Computed values

When the (001) surface of C12H8CoN2O6 [C2/c] (ending in 3 O over C, from the bulk band edges) is calculated with r2SCAN+rVV10, the VBM depth below vacuum is 6.70 eV. We ran DFT (r2SCAN) on a chemically disordered alloy of Nb0.75Mn0.25B2 [P6/mmm, hexagonal] and found that its average volume per atom is 9.1 A^3/atom. We ran DFT (r2SCAN) on cubic Laves phase HoIr2(100) surface (half a layer of Ir termination above Ho) and found that its half the trace of the surface stress tensor (tensile positive) is 2.5 N/m. We ran r2SCAN with HSE06 band edges on Ni on Al's site in Ca3Al2P4 [C2/c] and found that its (2-/3-) CTL above the VBM is 1.85 eV and its (2-/3-) CTL below the CBM is 0.08 eV.